compound  case  method  remark  most stable charge state over the full Si bandgap [e]
a regular Si atom (as a self-trapping site) near the interface of HfO2/SiO2 on Si(001)  2.4 Å into the amorphous SiO2 from interface 1, the upper (001) face of Si against SiO2, at a site bonded to 4 O  TASK  one site in one model; shallow levels aren't counted  0.00